Calculated properties

La3ScO in #166
functional: DFT-r2SCAN
lattice constant a: 7.252 Å
lattice constant c: 8.886 Å

ScAlN2 in #129
functional: DFT-r2SCAN
calculated band gap: 0.64 eV

MgZn2CoF8 in #2
functional: r2SCAN+rVV10
remark: doubtful: it includes the strain energy of another functional's geometry
energy of mixing from Mg3CoF8 and Zn3CoF8 in the C2/m structure: 1.608 meV/atom

LaCN2F in #11, (110) surface plane, film thickness 12.6 Å
functional: DFT-r2SCAN
ionization potential: 5.50 eV

Ba4Ag2N, slab model of the (010) surface, thickness ≈ 12 Å, indices referred to the ordered cell, Sr substituted for the outermost Ba
functional: DFT-r2SCAN
work function: 2.42 eV

Mg2La3Au3Sn in #38, (010) surface plane, film thickness 6.5 Å
functional: DFT-HSE06
remark: doubtful: it includes the strain energy of another functional's geometry
surface energy: 1.09 J/m²

CoTi2Si2 in #127, (100) surface plane, film thickness 11.8 Å
functional: HSEsol
density of states within about 0.2 eV of the Fermi level: 0.298 states/eV per atom

Ga2Al5P5As2 in Cm, neutral As-on-Al antisite (site 2 of 5), 28-atom cell, from the pure elements
functional: MACE-MPA-0+D3(BJ) (machine-learned potential)
defect formation energy: 2.36 eV

InAl2GaP2Sb2 in #1
functional: DFT-PBEsol
hole mass (harmonic mean over directions): 0.176 m_e
shear modulus (Hill average): 34.01 GPa
Young's modulus (Hill average): 86.62 GPa
highest zone-centre vibration of the computed cell: 422.9 cm⁻¹
energy of mixing from InGa3P2Sb2 and InAl3P2Sb2 in the C2 structure: 2.455 meV/atom
Poisson's ratio (Hill average): 0.274

Ba4Se2IBr in #10, Te_Se defect (site 2 of 2), on 1 of 8 sublattice sites
functional: DFT-r2SCAN
substitution energy: 0.72 eV

SnSb2Te4 in #166, Bi_Sn defect, on 1 of 4 sublattice sites
functional: DFT-HSE06
remark: doubtful: it includes the strain energy of another functional's geometry
substitution energy: 0.76 eV

W3MoS7Se in #6
functional: HSE06@PBE
calculated band gap: 1.41 eV

LaLu2AlO6 in #31
functional: SevenNet-0 (machine-learned potential)
energy of formation: -3.30 eV per atom

Y3Pt12Ga in #123, neutral H_i defect, 32-atom simulation cell
functional: DFT-r2SCAN
largest shift of a host atom: 0.121 Å

K3NbO2S2 in #42, (110) surface plane, film thickness 10.3 Å
functional: HISS
ionization potential: 6.41 eV

LiUO3 in #161, (11-20) surface plane, film thickness 8.1 Å
functional: PBEsol+SOC
remark: doubtful: differences from other cells or methods may come from unequal k-meshes, smearings or other settings
net moment: 0.14 μB per atom

GaAlGe in #216
functional: MACE-MPA-0 (machine-learned potential)
volume: 20.2 Å³ per atom

ilmenite-type ZnSnO3 in R-3, Se substituting for Sn, 1 in 8
functional: DFT (LDA)
remark: doubtful: it includes the strain energy of another functional's geometry
substitution energy: 3.90 eV

In6AlSb7 in #119
functional: mBEEF
calculated gap between filled and empty levels: 0.021 eV

Hf2ZrNi3Ga3 in Amm2
functional: MS-B86bl
remark: doubtful: it includes the strain energy of another functional's geometry
energy of formation: -0.70 eV per atom

WTi2O6, slab model of the (10-10) surface, thickness t ≈ 13 Å (ordered-cell indices)
functional: LDA+U
net moment: 0.00 μB per atom

HfTiS2Se2 in P3m1, Te substituting for S (site 2 of 4), 1 in 12
functional: GAM
calculated gap between filled and empty levels: 0.000 eV

CaY2ZrO6 in R3, Ba substituting for Y (site 2 of 2), 1 in 8
functional: r2SCAN+D3(BJ)
substitution energy: 5.16 eV

rosiaite-type manganese antimonate, neutral Mn_Sb defect, relative to the pure elements, supercell of 27 atoms
functional: DFT-PBEsol
defect formation energy: -0.41 eV